A neutral Sn vacancy (site 1 of 3) in La2Ni3IrSn4 in P-4m2 (30-atom cell) was studied in DFT (r2SCAN), where its average DOS within approximately ±0.4 eV of the Fermi level equals 0.699 states/eV per atom.
Within DFT-LDA, a neutral N interstitial in rock-salt ScN in Fm-3m (32-atom cell) (remark: doubtful: a missing or small moment may come from starting with too little spin, or none) is found to have an average DOS within approximately ±0.4 eV of the Fermi level of 0.162 states/eV per atom.
The neutral point defect N_{i} in Sr2Ca6IrPd in #225 (40-atom cell) was studied in HLE17, where its average DOS within approximately ±0.4 eV of the Fermi level equals 0.747 states/eV per atom.
The point defect Al_{Pt} (next to 3 Pt and 3 Te) in mitrofanovite Pt3Te4 in #166 (1 in 12) was studied in hybrid DFT (HSE06), where its average DOS within approximately ±0.4 eV of the Fermi level equals 0.287 states/eV per atom.
Within DFT (r2SCAN), the neutral point defect Rh_{Hf} in HfRh6Ga in #123 (32-atom cell) is found to have an average DOS within approximately ±0.4 eV of the Fermi level of 0.883 states/eV per atom.
Within HLE17, Ti3Al2 in #166 (remark: doubtful) is found to have an average DOS within approximately ±0.4 eV of the Fermi level of 0.773 states/eV per atom, a spin polarization ratio near the Fermi energy of -17.92 % and a highest spin magnetic moment among all atomic sites of 1.181 Bohr magnetons.
Ta2WMoS8 in P3m1 was studied in r2SCAN+SOC, where its average DOS within approximately ±0.4 eV of the Fermi level equals 0.307 states/eV per atom.
The neutral point defect N_{i} in Ca3IrSn3 in #2 (28-atom cell) was studied in DFT (r2SCAN), where its average DOS within approximately ±0.4 eV of the Fermi level equals 0.413 states/eV per atom.
The point defect Ag_{Pt} (next to 4 Al and 8 Pt) in ScPt6Al in #123 (1 in 24) was studied in SOGGA, where its average DOS within approximately ±0.4 eV of the Fermi level equals 0.518 states/eV per atom.
TiTaCo2Al4 in #25 was studied in DFT (r2SCAN), where its average DOS within approximately ±0.4 eV of the Fermi level equals 0.459 states/eV per atom.
Mg2La3Pt2AuIn in #38 was studied in WC, where its average DOS within approximately ±0.4 eV of the Fermi level equals 0.696 states/eV per atom.
The point defect Hf_{Zr} in Zr2VFe3 in #166 (1 in 8) was studied in DFT (PBEsol), where its average DOS within approximately ±0.4 eV of the Fermi level equals 1.024 states/eV per atom, its spin polarization ratio near the Fermi energy equals -19.70 %, its cell spin magnetic moment equals 6.681 Bohr magnetons and its highest spin magnetic moment among all atomic sites equals 0.873 Bohr magnetons.
Within MS1, the neutral point defect Sr_{La} in SrLaPt2P2 in #164 (24-atom cell) is found to have an average DOS within approximately ±0.4 eV of the Fermi level of 0.375 states/eV per atom.
V11Ru in #71 was studied in r2SCAN+SOC, where its average DOS within approximately ±0.4 eV of the Fermi level equals 1.296 states/eV per atom.
FeRu2B3 in #155 was studied in SCAN+rVV10, where its average DOS within approximately ±0.4 eV of the Fermi level equals 0.318 states/eV per atom and its enthalpy of mixing ΔH_mix from the P-6m2 end members RuB and FeB equals 40.42 meV atom⁻¹.
MgCdCu3Ga in P63mc was studied in mBEEF, where its average DOS within approximately ±0.4 eV of the Fermi level equals 0.189 states/eV per atom.
Ta6W5Al in Immm was studied in r2SCAN+rVV10, where its average DOS within approximately ±0.4 eV of the Fermi level equals 0.655 states/eV per atom.
The point defect N_{C} (next to 4 Ta and 2 W) in Ta2W3TiC6 in #99 (1 in 24) was studied in DFT (r2SCAN), where its average DOS within approximately ±0.4 eV of the Fermi level equals 0.375 states/eV per atom.
PdNiGe in #129 was studied in DFT (PBEsol), where its average DOS within approximately ±0.4 eV of the Fermi level equals 0.221 states/eV per atom.
Within DFT (r2SCAN), MgY2Pd3Al4 in P-4m2 is found to have an average DOS within approximately ±0.4 eV of the Fermi level of 0.552 states/eV per atom.
Mn3FePt2Ni6 in #25 was studied in DFT (PBEsol), where its average DOS within approximately ±0.4 eV of the Fermi level equals 1.058 states/eV per atom, its spin polarization ratio near the Fermi energy equals 14.16 % and its highest spin magnetic moment among all atomic sites equals 3.304 Bohr magnetons.
Sc4Sb2PS in #65 was studied in LAK, where its average DOS within approximately ±0.4 eV of the Fermi level equals 0.316 states/eV per atom.
Sr3Mg3Ga8 in #12 was studied in DFT-LDA, where its average DOS within approximately ±0.4 eV of the Fermi level equals 0.326 states/eV per atom.
The point defect Bi_{Sn} (site 2 of 4) in Au6CuInSn8 in #164 (1 in 24) was studied in DFT (r2SCAN) (remark: doubtful), where its average DOS within approximately ±0.4 eV of the Fermi level equals 0.338 states/eV per atom.